Simulation summary

crystal; symmetry; method; formation energy per atom [eV/atom]
Y2Cu15Al2; R-3m, #166; r2SCAN; -0.18
Pr2Sm2O4Se3; Amm2; r2SCAN; -3.03
SrCo3Si2; P6/mmm, #191; r2SCAN; -0.26
Co4NiPt4; I4/mmm, #139; r2SCAN; -0.08